Simulation summary

Calculations on ordered Sn₀.₂₅Ge₀.₆₂₅Si₀.₁₂₅ (Aem2) with PBE+D3 yield a total energy with respect to the I4̄-ordered phase of 6.725 meV atom⁻¹.
Calculations on ordered InP₀.₂₅As₀.₂₅Sb₀.₅ (Ama2) with LDA yield a total energy with respect to the I4̄-ordered phase of 7.921 meV atom⁻¹.